Calculated properties

crystal & space group & theory & remark & mixing energy relative to ZrHfSiO$_{6}$ and ZrPbSiO$_{6}$ in the P2 structure [meV per atom] \\
\hline
Zr2HfPbSi2O12 & C2 & SevenNet-0 (machine-learned potential) & doubtful: the cell and its end members may not have kept one structure & -0.679 \\